Simulation summary

We ran r2SCAN+rVV10 on the reaction O-H* + HfCp(OMe)3 → O-Hf(C5H5)(OMe)2* + MeOH (HfCp(OMe)3 = (cyclopentadienyl)trimethoxohafnium) at a full inhibitor layer of aniline (bound by aniline + OH* → C6H6N* + H2O; 4.2 per nm²), less one molecule per cell, on amorphous HfO2 with 6.7 OH per nm² (1.19 nm² cell) (remark: one patch of a glass that a learned potential made) and found that its partial charge of the reacting H atom at the transition state from Bader analysis is 0.62 e and its partial charge of the reacting Hf atom at the transition state from Bader analysis is 2.55 e.